| Crystal | Space group | Functional | Remark | Excess enthalpy over a mechanical mixture of I4̄3d Sc₄C₃ and I4̄3d Lu₄C₃ [meV atom⁻¹] |
|---|---|---|---|---|
| triclinic Sc₃Lu₅C₆ | P1 | r2SCAN+SOC | doubtful: it includes the strain energy of another functional's geometry | 9.696 |